Computed values

Formula & Space group & Method & V/N [Å³/atom] \\
\hline
Bi$_{2}$CaLi$_{2}$ & I4/mmm, #139 & DFT-r2SCAN & 25.9 \\